Computed values

Within r2SCAN meta-GGA, ferberite (iron tungstate) in No. 13 (+2.25% equibiaxial strain in (001)) is found to have a longest distance from O to its first shell of neighbours of 2.147 Å and a strain normal to the (001) plane of -1.642 %. Within LDA (VWN), cubic AlAgPtRu in No. 216 is found to have a net magnetic moment of 0.13 μB/atom.